We ran Boltzmann equation in r2SCAN on HoBO3 (R-3c) and found that its fractional contribution of intermode tunnelling to κph at T = 300 K from the phonon Boltzmann equation in r2SCAN is 5.00 %, its ratio of κL in the most conductive direction to that in the least conductive at 300 K (Boltzmann transport, r²SCAN) is 1.03, its r2SCAN BTE phonon thermal conductivity κph in the direction of poorest heat conduction at 300 K is 5.55 W m-1 K-1, its mean relative phonon linewidth at 300 K (BTE, r2SCAN) is 2.20 % and its orientation-averaged phonon thermal conductivity at 300 K from r²SCAN Boltzmann transport calculations is 5.60 W m-1 K-1. We ran r2SCAN meta-GGA on InY3N (Pm-3m) and found that its formation energy is -1.18 eV atom⁻¹. When an AlMgSiP3(011) slab (C2221) is calculated with r2SCAN meta-GGA, the surface energy σ is 0.93 J m⁻². We ran r2SCAN+U+rVV10 on V2BrClF4 (P2/m) and found that its cell volume per atom is 19.5 Å³ per atom. We ran r2SCAN meta-GGA on Na5Mg3SbN (P4mm) (wavelength: 800, thickness: 10) and found that its b* is 12, its metric chroma (C*) is 14, its α_sol (flat surface) is 41 %, its luminous transmittance in daylight (10 nm film) is 75 %, its width of the energy window where the principal components of Re ε differ in sign is 0.12 eV and its absolute reflectance anisotropy between polarizations at 800 nm is 10 points. We ran r2SCAN+rVV10 on ZnMg3Ge4As8 (P-4) and found that its magnetization M is 0.00 μB/atom. We ran r2SCAN meta-GGA on Co2ScB2 (I4/mmm) and found that its ρ is 6.07 g/cm3, its signed distance to the hull of all other phases (positive above) is -11 meV/atom, its atomisation energy per atom is 5.71 eV atom⁻¹ and its D(EF) is 0.36 per eV per atom. When LaSbSiO6 (P-31c) is calculated with Boltzmann equation in r2SCAN, the fractional contribution of intermode tunnelling to κph at T = 300 K from the phonon Boltzmann equation in r2SCAN is 4.03 %, the ratio of κL in the most conductive direction to that in the least conductive at 300 K (Boltzmann transport, r²SCAN) is 1.42, the r2SCAN BTE phonon thermal conductivity κph in the direction of poorest heat conduction at 300 K is 6.32 W m-1 K-1, the mean relative phonon linewidth at 300 K (BTE, r2SCAN) is 1.16 % and the orientation-averaged phonon thermal conductivity at 300 K from r²SCAN Boltzmann transport calculations is 8.09 W m-1 K-1.